Calculated properties

## YPd₅Al (P4/mmm, #123), Ni_Pd (12-fold site), 1-in-20 replacement
PBEsol results
mean density of states in a window of roughly ±0.4 eV centred on EF: 0.570 states/eV per atom

## La₆MnRu₁₁Sb₁₂ (Cmm2, #35)
r2SCAN results
mean density of states in a window of roughly ±0.4 eV centred on EF: 0.578 states/eV per atom
near-EF spin polarization: -6.28 %
maximum site-projected spin moment: 3.753 μB

## Ag6Mo2O7F3Cl (P3m1)
r2SCAN+rVV10 results
calculated largest gap near EF: 1.927 eV
calculated energy gap between occupied and unoccupied states: 1.927 eV

## RbSc₅Te₇Se (Cm, #8)
LDA results
remark: doubtful: it includes the strain energy of another functional's geometry
formation energy referenced to the C2/m phases of RbSc₅Te₈ and RbSc₅Se₈: -3.592 meV/atom

## YNb₃Fe₈ (P3m1, #156), neutral Nᵢ, simulation box of 36 atoms
r2SCAN+rVV10 results
mean density of states in a window of roughly ±0.4 eV centred on EF: 0.768 states/eV per atom
near-EF spin polarization: 13.55 %
net spin magnetization integrated over the cell: 49.2 μB
maximum site-projected spin moment: 2.699 μB

## LaAuAsH (P3m1), (11-20) surface, 8.7 Å film
HSE06 results
calculated band gap Eg: 1.15 eV

## epsilon-InSe (P-6m2), Mn substituting for In (site 1 of 2), 1 in 16
LDA results
remark: doubtful: it includes the strain energy of another functional's geometry
energy of substitution: 1.34 eV

## Ti₃Mo (Fm3̄m, #225)
PBEsol results
mean atomic volume: 16.0 Å³/atom